Computed values

With r²SCAN, we obtain for Cs2CaF4 in I4/mmm a principal component of the electric field gradient at the cesium site of -2.41 ×10²¹ V/m², a Cs quadrupolar asymmetry parameter η_Q of 0.00, an unsigned quadrupole coupling constant (QCC) of Cs of 0.200 MHz, a highest nuclear quadrupole resonance frequency of cesium of 0.043 MHz, a principal component of the electric field gradient at the calcium site of -0.56 ×10²¹ V/m² and a Ca quadrupolar asymmetry parameter η_Q of 0.00.
Calculations on Sr2CoInO5 in Cmc21 with r2SCAN+U yield an average Bader volume per Sr atom of 15.7 Å³, an average Bader volume per Co atom of 9.0 Å³, an average Bader volume per In atom of 12.1 Å³ and an average Bader volume per O atom of 13.9 Å³.